Crystal  Symmetry  Theory  Result
AgCuGa  P3m1  DFT-PBEsol  elastic Debye temperature 240.8 K
SrAlGeH  P3m1  DFT-PBEsol  shear modulus (Hill average) 42.37 GPa; Young's modulus (Hill average) 100.1 GPa; elastic constant C11 144.4 GPa; elastic constant C12 38.15 GPa; elastic constant C13 22.79 GPa